First-principles data

CuScSe2 [C2/m] was studied in r2SCAN, where its nearest neighbours (Cu–Se) equals 2.38 Å and its nearest neighbours (Sc–Se) equals 2.64 Å.